First-principles data

BaSr2Cu (R3m), Ca substituting for Sr (site 2 of 2), 1 in 14 by mBEEF (remark: doubtful: it includes the strain energy of another functional's geometry) -> energy of substitution 0.06 eV